Simulation summary

crystal  symmetry  theory  B$_0$ [GPa]
La2H2Te2SeS  Pm  HSE06  28
Mg$_3$Au$_2$Ag  P4/mmm  PBEsol  85
In$_2$Au$_3$P$_5$  R3m  r2SCAN  83
Pd$_2$AuIn  P4/mmm  optPBE-vdW  131
CdMgZnSSe$_2$  Cc  PET-MAD-S 1.6+D3(BJ) (machine-learned potential)  58
Hf2ZrC2  R-3m  PBEsol  162
Au$_2$GeS$_3$  Cc  MACE-MPA-0 (machine-learned potential)  22
MoNiRu  P-6m2  SevenNet-0 (machine-learned potential)  302
ErSeF  P4/nmm  SevenNet-0 (machine-learned potential)  87
FePdNi  I4mm  EAM (force field)  149
B$_5$P$_2$AsSb$_2$  R3m  PET-MAD-S 1.6 (machine-learned potential)  135
Pb$_3$GeSn$_2$  P3m1  LDA  41
LiScSeTe  P3m1  PET-MAD-S 1.6 (machine-learned potential)  39
Sc$_2$Rh$_2$Zn  Immm  PBEsol  134
Mg$_3$PCl$_3$  Pm-3m  BEEF-vdW  52
Cs$_2$NaRhCl$_6$  Fm-3m  PBEsol  24